DFT results

[G₀W₀@r²SCAN] LiHf3S6 (P-3m1): lifetime of electrons at 2 eV by G0W0 = 1.6 fs, inelastic mean free path of electrons at 2 eV by G0W0 = 0.9 nm, inelastic mean free path of electrons at 5 eV by G0W0 = 0.7 nm, lifetime of holes at 2 eV by G0W0 = 10.1 fs, inelastic mean free path of holes at 2 eV by G0W0 = 3.0 nm